Simulation summary

Within RPBE, diffusion of the pair of substitutional W and a vacancy on Ni sites along the (011) twin boundary in MnP-type NiSi (remark: not checked against measurements) is found to have a defect formation energy at the boundary minus that of the same defect in bulk NiSi of -0.44 eV.